free pair of neutral boron and palladium atoms, lowest electronic state found, classical scattering, repulsive part of the potential, B projectile on a stationary Pd target, lab-frame energy
functional: scalar-relativistic r²SCAN
remark: not checked against measurements
stopping cross section due to elastic nuclear collisions at 110 eV: 41.9 eV Å²
stopping cross section due to elastic nuclear collisions at 330 eV: 75.5 eV Å²
stopping cross section due to elastic nuclear collisions at 1102 eV: 116 eV Å²
stopping cross section due to elastic nuclear collisions at 3305 eV: 151 eV Å²

first transition state in the aqueous oxidation of the Si-H bond of Si(OH)F2-H by peracetic acid, 3 further explicit waters, etchant at 1 mol/L, multistep oxidation; at this point: Si-O forms and H transfer
functional: ωB97M-V/SMD//B3LYP-D4
Wiberg bond index of the Si–H bond to the leaving group: 0.82
central Si atomic charge (IAO): 1.75 e
IAO atomic charge on the departing H atom: -0.22 e
Wiberg index for the partially formed Si-O bond: 0.28

α-quartz silica, B–Mg complex (B_{Si}–Mg_{Si}), charge -1, C1 symmetry, local vibrational mode: the 3rd highest of 4, in a phonon gap
functional: DFT-r2SCAN
remark: its lab check passed, but had no case like this
change in harmonic wavenumber when the defect's boron-11 atom is replaced by boron-10: 7.4 cm⁻¹

InGaZnO₄ in the amorphous phase, O atom (bonded to 1 In, 1 Ga and 1 Zn at 1.89 to 2.02 Å), quenched sample no. 7, free of defects
functional: LAK on r²SCAN geometries
remark: such values missed their lab check; a learned potential made the glass
¹⁷O quadrupolar coupling constant C_Q: 4.50 MHz

OH adsorbed on bare Ni(111), coverage 1.20 per nm², intact
functional: rev-vdW-DF2
shortest O(adsorbate)-Ni(surface) bond length: 1.96 angstrom

the gas-phase ion-pair formation e⁻ + SiOBr2 → SiBr2⁺ + O⁻ + e⁻
functional: ωB97M-V//ωB97X-D3(BJ)
remark: not checked against measurements
0 K thermochemical threshold energy: 13.16 eV

C₆H₆(ad) → cyclo-CCHCHCHCHCH(ad) + H(ad) on rhodium (111)
functional: harmonic transition-state theory on RPBE//rev-vdW-DF2
lg(k_fwd/s⁻¹) at 200 °C: 2.2
lg(k_fwd/s⁻¹) at 300 °C: 4.2
lg(k_fwd/s⁻¹) at 400 °C: 5.6
300 °C reverse rate constant per site at unit coverages, log10(k/s⁻¹): 8.9
log10 of the reactive sticking coefficient at 300 °C: -8.1

CFBr₂⁻ + I dissociation channel of electron attachment to an isolated CFBr₂I molecule
functional: B2GP-PLYP-D3(BJ)//ωB97X-D3(BJ)
remark: not checked against measurements
0 K thermochemical threshold energy: -0.41 eV